Computed values

Task: estimate the DFT-PBEsol result for the strontium palladium phosphide Sr4Pd5P5 (Cmcm).
Answer: plasma energy (a) 4.2 eV, plasma energy (b) 2.7 eV and plasma energy (c) 2.3 eV

Q: What does DFT-r2SCAN give for the zirconium cobalt silicide ZrCo2Si2 (I4/mmm)?
A: The plasma energy is 4.4 eV, the root mean square Fermi speed is 0.49 ×10⁶ m/s, the states of both spins at Fermi level is 0.41 per eV per atom, the electron phonon coupling lambda is 0.21, the transport electron phonon coupling is 0.23 and the phonon energy below which half of the transport coupling lies is 21 meV.

Q: What does DFT-r2SCAN give for the dysprosium cobalt carbide DyCoC2 (Amm2)?
A: The plasma energy (a) is 2.4 eV, the plasma energy (b) is 2.0 eV and the plasma energy (c) is 2.1 eV.

Q: What does PBEsol+SOC give for the thorium ruthenium silicide ThRuSi3 (I4mm)?
A: The plasma energy (a) is 3.4 eV and the plasma energy (c) is 3.8 eV.

Task: estimate the DFT-r2SCAN result for the scandium zirconium nitride ScZr2N3 (Immm).
Answer: plasma energy 6.9 eV, root mean square Fermi speed 0.93 ×10⁶ m/s, coupling weighted logarithmic mean phonon energy 37 meV, coupling weighted root mean square phonon energy 44 meV, lambda times mean square phonon energy 1000 meV² and phonon energy below which half of lambda lies 35 meV

Q: What does DFT-r2SCAN give for the nickel copper antimonide NiCuSb2 (P-3m1)?
A: The plasma energy is 6.2 eV, the root mean square Fermi speed is 0.88 ×10⁶ m/s, the coupling weighted logarithmic mean phonon energy is 13 meV, the coupling weighted root mean square phonon energy is 15 meV, the lambda times mean square phonon energy is 69 meV² and the phonon energy below which half of lambda lies is 14 meV.

Task: estimate the DFT-r2SCAN result for intermetallic BaTl2 (P6_3/mmc).
Answer: plasma energy 1.8 eV, root mean square Fermi speed 0.64 ×10⁶ m/s, states of both spins at Fermi level 0.10 per eV per atom, electron phonon coupling lambda 0.10, transport electron phonon coupling 0.10 and phonon energy below which half of the transport coupling lies 8.0 meV

Q: What does DFT-r2SCAN give for the calcium nickel boride Ca3Ni7B2 (R-3m)?
A: The plasma energy is 2.2 eV, the root mean square Fermi speed is 0.34 ×10⁶ m/s, the states of both spins at Fermi level is 0.21 per eV per atom, the electron phonon coupling lambda is 0.12, the transport electron phonon coupling is 0.12 and the phonon energy below which half of the transport coupling lies is 22 meV.

Q: What does DFT-r2SCAN give for La4SiSe2S (P2/m)?
A: The plasma energy is 3.7 eV, the root mean square Fermi speed is 0.60 ×10⁶ m/s, the coupling weighted logarithmic mean phonon energy is 15 meV, the coupling weighted root mean square phonon energy is 18 meV, the lambda times mean square phonon energy is 91 meV² and the phonon energy below which half of lambda lies is 14 meV.

Task: estimate the DFT-r2SCAN result for BaPtSi3 (I4mm).
Answer: plasma energy 4.7 eV, root mean square Fermi speed 0.71 ×10⁶ m/s, states of both spins at Fermi level 0.33 per eV per atom, electron phonon coupling lambda 0.52, transport electron phonon coupling 0.51 and phonon energy below which half of the transport coupling lies 24 meV
As measured, BaPtSi3 (I4mm) has an electron–phonon coupling constant of 0.5 (BaNiSn3 type).

Task: estimate the DFT-r2SCAN result for intermetallic YNiIn2 (Cmcm).
Answer: plasma energy 3.7 eV, root mean square Fermi speed 0.52 ×10⁶ m/s, states of both spins at Fermi level 0.40 per eV per atom, electron phonon coupling lambda 0.26, transport electron phonon coupling 0.27 and phonon energy below which half of the transport coupling lies 13 meV

Q: What does DFT-r2SCAN give for La3V2N6 (I4/mmm)?
A: The plasma energy is 2.6 eV, the root mean square Fermi speed is 0.33 ×10⁶ m/s, the coupling weighted logarithmic mean phonon energy is 29 meV, the coupling weighted root mean square phonon energy is 40 meV, the lambda times mean square phonon energy is 810 meV² and the phonon energy below which half of lambda lies is 32 meV.

Task: estimate the DFT-r2SCAN result for intermetallic Ni3Sn4 (C2/m).
Answer: plasma energy 4.9 eV, root mean square Fermi speed 0.66 ×10⁶ m/s, coupling weighted logarithmic mean phonon energy 14 meV, coupling weighted root mean square phonon energy 16 meV, lambda times mean square phonon energy 71 meV² and phonon energy below which half of lambda lies 15 meV

Q: What does DFT-r2SCAN give for Y8C3NS4 (R-3m)?
A: The plasma energy is 3.1 eV, the root mean square Fermi speed is 0.71 ×10⁶ m/s, the states of both spins at Fermi level is 0.14 per eV per atom, the electron phonon coupling lambda is 0.19, the transport electron phonon coupling is 0.23 and the phonon energy below which half of the transport coupling lies is 32 meV.

Task: estimate the PBEsol+SOC result for the nickel zirconium antimonide Ni2ZrSb (P6_3/mmc).
Answer: plasma energy 3.1 eV, root mean square Fermi speed 0.27 ×10⁶ m/s, states of both spins at Fermi level 0.75 per eV per atom, electron phonon coupling lambda 0.43, transport electron phonon coupling 0.47 and phonon energy below which half of the transport coupling lies 16 meV

Task: estimate the DFT-r2SCAN result for the yttrium zinc telluride Y4ZnTe3 (Cmmm).
Answer: plasma energy 2.4 eV, root mean square Fermi speed 0.45 ×10⁶ m/s, states of both spins at Fermi level 0.32 per eV per atom, electron phonon coupling lambda 0.19, transport electron phonon coupling 0.21 and phonon energy below which half of the transport coupling lies 14 meV

Q: What does DFT-r2SCAN give for intermetallic BaSn (Cmcm)?
A: The plasma energy is 1.6 eV, the root mean square Fermi speed is 0.41 ×10⁶ m/s, the coupling weighted logarithmic mean phonon energy is 8.2 meV, the coupling weighted root mean square phonon energy is 10 meV, the lambda times mean square phonon energy is 15 meV² and the phonon energy below which half of lambda lies is 9.2 meV.

Q: What does DFT-r2SCAN give for half-Heusler MgNiSb?
A: The plasma energy is 5.9 eV, the root mean square Fermi speed is 0.72 ×10⁶ m/s, the states of both spins at Fermi level is 0.47 per eV per atom, the electron phonon coupling lambda is 0.27, the transport electron phonon coupling is 0.26 and the phonon energy below which half of the transport coupling lies is 19 meV.

Q: What does DFT-r2SCAN give for delta-NiIn?
A: The plasma energy is 7.0 eV, the root mean square Fermi speed is 0.81 ×10⁶ m/s, the states of both spins at Fermi level is 0.43 per eV per atom, the electron phonon coupling lambda is 0.36, the transport electron phonon coupling is 0.45 and the phonon energy below which half of the transport coupling lies is 10 meV.

Task: estimate the DFT-r2SCAN result for intermetallic LaPt5 (P6/mmm).
Answer: plasma energy 5.0 eV, root mean square Fermi speed 0.53 ×10⁶ m/s, states of both spins at Fermi level 0.64 per eV per atom, electron phonon coupling lambda 0.45, transport electron phonon coupling 0.48 and phonon energy below which half of the transport coupling lies 9.3 meV

Task: estimate the DFT-r2SCAN result for the scandium indium nitride Sc2In2N (R-3m).
Answer: plasma energy 5.0 eV, root mean square Fermi speed 0.57 ×10⁶ m/s, coupling weighted logarithmic mean phonon energy 17 meV, coupling weighted root mean square phonon energy 28 meV, lambda times mean square phonon energy 370 meV² and phonon energy below which half of lambda lies 17 meV

Task: estimate the PBEsol+SOC result for intermetallic Hf6PtAl2 (P-62m).
Answer: plasma energy 3.7 eV, root mean square Fermi speed 0.33 ×10⁶ m/s, coupling weighted logarithmic mean phonon energy 7.3 meV, coupling weighted root mean square phonon energy 11 meV, lambda times mean square phonon energy 120 meV² and phonon energy below which half of lambda lies 6.9 meV

Q: What does DFT-r2SCAN give for NdZn5 (P6/mmm)?
A: The plasma energy is 4.6 eV, the root mean square Fermi speed is 0.66 ×10⁶ m/s, the coupling weighted logarithmic mean phonon energy is 11 meV, the coupling weighted root mean square phonon energy is 13 meV, the lambda times mean square phonon energy is 86 meV² and the phonon energy below which half of lambda lies is 11 meV.

Q: What does DFT-r2SCAN give for ScGe2 (scandium digermanide) (Cmcm)?
A: The plasma energy is 5.6 eV, the root mean square Fermi speed is 0.77 ×10⁶ m/s, the coupling weighted logarithmic mean phonon energy is 17 meV, the coupling weighted root mean square phonon energy is 19 meV, the lambda times mean square phonon energy is 190 meV² and the phonon energy below which half of lambda lies is 17 meV.